First-principles data

According to r2SCAN+rVV10, C12H14N2O6P2Zn in P-1, no. 2 has a hole density of states mass of 4.2 m_e, an effective density of valence states at 300 K of 2.1e+20 per cm³ and a distance to the next valence band of 0.13 eV.
According to r2SCAN+rVV10, C4H12AlLi in P2_1/c, no. 14 has a hole density of states mass of 15 m_e, an effective density of valence states at 300 K of 1.5e+21 per cm³ and a distance to the next valence band of 0.00 eV.
According to r2SCAN+rVV10, Ba(H2Se)(SeH)2 in Pmc2_1, no. 26 has a hole density of states mass of 2.8 m_e, an effective density of valence states at 300 K of 1.2e+20 per cm³ and a distance to the next valence band of 0.00 eV.
At the r2SCAN+rVV10 level, CaSnCl6 in C2/m, no. 12 shows a hole density of states mass of 7.1 m_e, an effective density of valence states at 300 K of 4.7e+20 per cm³ and a distance to the next valence band of 0.04 eV.
According to r2SCAN meta-GGA, lithium rhodanide (LiSCN) in Pnma, no. 62 has a hole density of states mass of 2.5 m_e, an effective density of valence states at 300 K of 1e+20 per cm³ and a distance to the next valence band of 0.00 eV.
At the r2SCAN+rVV10 level, TlAlOS in Pca2_1, no. 29 shows a hole density of states mass of 3.1 m_e, an effective density of valence states at 300 K of 1.4e+20 per cm³ and a distance to the next valence band of 0.61 eV.
At the r2SCAN+U+rVV10 level, MnIn2Cl2F2 in C2/m, no. 12 shows a hole density of states mass of 2.5 m_e, an effective density of valence states at 300 K of 9.7e+19 per cm³ and a distance to the next valence band of its spin of 0.34 eV.
At the r2SCAN+rVV10 level, C12H36AgBiI12N4 in P-1, no. 2 shows a hole density of states mass of 1.2 m_e, an effective density of valence states at 300 K of 3.3e+19 per cm³ and a distance to the next valence band of 0.52 eV.
According to r2SCAN+U+rVV10, InVF3 in C2/m, no. 12 has a hole density of states mass of 9.6 m_e, an effective density of valence states at 300 K of 7.4e+20 per cm³ and a distance to the next valence band of its spin of 0.17 eV.
At the r2SCAN+rVV10 level, P2Te4O13 in P21/c shows a hole density of states mass of 2.4 m_e, an effective density of valence states at 300 K of 9.6e+19 per cm³ and a distance to the next valence band of 0.00 eV.
At the r2SCAN+rVV10 level, DySBr in Pmmn shows a hole density of states mass of 1.3 m_e, an effective density of valence states at 300 K of 3.5e+19 per cm³ and a distance to the next valence band of 0.05 eV.
At the r2SCAN+rVV10 level, PtN2S2 in C2/m, no. 12 shows a hole density of states mass of 14 m_e, an effective density of valence states at 300 K of 1.3e+21 per cm³ and a distance to the next valence band of 0.04 eV.